Formula & Space group & Theory & Bulk modulus B0 [GPa] & experiment \\
\hline
MgFe4Al8 & I4/mmm & r2SCAN & 108 & - \\
Pd5PtCu6 & Cmmm & r2SCAN & 180 & - \\
La2AuIn2 & C2/m & r2SCAN & 60 & - \\
ThPt2 & I4/mmm & r2SCAN & 159 & - \\
Sr3RhO6 & R-3 & r2SCAN & 98 & - \\
NaBrO3 & P2_13 & r2SCAN & 33 & bulk modulus 29.96 GPa (cubic, single crystal, 298 K, Hill average of single-crystal constants, adiabatic, ultrasonic pulse) \\
Ba6CuN2 & C2/m & r2SCAN+rVV10 & 13 & - \\
Hf6BP2 & P-62m & r2SCAN & 161 & - \\